Compound  Symmetry  Theory  Result
CaRhAs  I41md  r2SCAN  average Bader volume of Ca 13.7 Å^3; average Bader volume of Rh 24.4 Å^3; average Bader volume of As 24.4 Å^3
monoclinic C₆H₆CdN₈O₄  C2/c, monoclinic  r²SCAN+rVV10  average Bader volume of Cd 14.7 Å^3; average Bader volume of C 7.2 Å^3; average Bader volume of O 16.4 Å^3; average Bader volume of N 12.3 Å^3; average Bader volume of H 5.0 Å^3
tetragonal CeGa₅Pd  P4/mmm, tetragonal  r2SCAN  average Bader volume of Ce 19.7 Å^3; average Bader volume of Pd 19.9 Å^3; average Bader volume of Ga 18.6 Å^3
K2Cu2UTe4  C2/m  r²SCAN+rVV10  average Bader volume of K 22.1 Å^3; average Bader volume of Cu 15.9 Å^3; average Bader volume of U 22.3 Å^3; average Bader volume of Te 42.3 Å^3
monoclinic Ag₂CuO₄Pt  P2/m, monoclinic  r²SCAN+U  average Bader volume of Ag 19.6 Å^3; average Bader volume of Cu 11.0 Å^3; average Bader volume of Pt 12.1 Å^3; average Bader volume of O 10.7 Å^3
hexagonal GaMn₃Zr₂  P6₃/mmc, hexagonal  r2SCAN  average Bader volume of Zr 16.6 Å^3; average Bader volume of Mn 16.5 Å^3; average Bader volume of Ga 19.2 Å^3
hexagonal C₃GaTa₄  P6₃/mmc, hexagonal  r2SCAN  average Bader volume of Ta 12.2 Å^3; average Bader volume of Ga 18.8 Å^3; average Bader volume of C 11.2 Å^3
Sm2Ta2O7Cl2  C2/m  r2SCAN  average Bader volume of Sm 15.0 Å^3; average Bader volume of Ta 9.3 Å^3; average Bader volume of O 12.8 Å^3; average Bader volume of Cl 24.7 Å^3
TbFe6Ge6  Cmcm  r2SCAN  average Bader volume of Tb 15.3 Å^3; average Bader volume of Fe 11.8 Å^3; average Bader volume of Ge 16.6 Å^3
monoclinic IrNa₂NiO₄  P2/m, monoclinic  r²SCAN+U  average Bader volume of Na 7.5 Å^3; average Bader volume of Ni 9.1 Å^3; average Bader volume of Ir 12.8 Å^3; average Bader volume of O 12.2 Å^3
PdAlPaO6  P312  r2SCAN  average Bader volume of Pd 10.6 Å^3; average Bader volume of Al 3.2 Å^3; average Bader volume of Pa 15.7 Å^3; average Bader volume of O 12.3 Å^3
monoclinic Ge₆La₂Mg  C2/m, monoclinic  r2SCAN  average Bader volume of La 23.2 Å^3; average Bader volume of Mg 6.4 Å^3; average Bader volume of Ge 25.2 Å^3